First-principles data

amorphous HfO2 with 6.7 OH per nm², inhibitor layer of butanoic acid (bound by nPrCOOH + OH* → C4H7O2* + H2O), 1.19 nm² cell by rev-vdW-DF2//r2SCAN+rVV10 (remark: r2SCAN+rVV10 missed its lab check on layers' densities and losses; one patch of a glass that a learned potential made) => ΔE_rxn per added molecule, 5 → 5.9 nm⁻² 0.57 eV
bare Cu(111) surface, ordered monolayer of the phosphonic acid C11H25O3P (R-PO(OH)2 → RPO3H* + ½ H2, R = undecyl) by optB88-vdW on rev-vdW-DF2 geometries (remark: not checked against measurements; a small difference, which magnifies errors) => incremental reaction energy per added molecule (3.64 → 4.55 nm⁻², negative if exothermic) -2.8 eV, incremental reaction energy per added molecule (4.55 → 5.21 nm⁻², negative if exothermic) -2.7 eV
clean W(110) surface, inhibitor layer of benzenethiol (bound by PhSH → C6H5* + S* + ½ H2), 1.48 nm² of surface per supercell by optB88-vdW//r2SCAN+rVV10 (remark: r2SCAN+rVV10 missed its lab check on layers' densities and losses; the first product reacted further; this form may be reached only by further steps) => ΔE_rxn per added molecule, 0 → 0.7 nm⁻² -5.13 eV, ΔE_rxn per added molecule, 0.7 → 1.3 nm⁻² -5.21 eV, ΔE_rxn per added molecule, 1.3 → 2 nm⁻² -4.29 eV, ΔE_rxn per added molecule, 2 → 2.7 nm⁻² -2.62 eV
amorphous SiO2 with 4.1 OH per nm², inhibitor layer of HCOOH (bound by HCOOH + OH* → CHO2* + H2O), 1.45 nm² cell by ωB97M-V//r2SCAN+rVV10 (remark: r2SCAN+rVV10 missed its lab check on layers' densities and losses; one patch of a glass that a learned potential made; the slab has a lower form) => ΔE_rxn per added molecule, 0 → 0.7 nm⁻² -0.05 eV, ΔE_rxn per added molecule, 0.7 → 1.4 nm⁻² 0.09 eV, ΔE_rxn per added molecule, 1.4 → 2.1 nm⁻² 0.32 eV, ΔE_rxn per added molecule, 2.1 → 2.8 nm⁻² 0.24 eV, ΔE_rxn per added molecule, 2.8 → 3.4 nm⁻² 0.32 eV
clean alpha-Al2O3 (0001), ordered monolayer of the thiol C6H5F9S (R-SH → RS* + H*, R = 1H,1H,2H,2H-perfluorohexyl, H* on a surface anion) by r2SCAN+rVV10 on rev-vdW-DF2 geometries (remark: not checked against measurements; a small difference, which magnifies errors) => incremental reaction energy per added molecule (2.04 → 2.56 nm⁻², negative if exothermic) -2.4 eV, incremental reaction energy per added molecule (2.56 → 3.41 nm⁻², negative if exothermic) -1.3 eV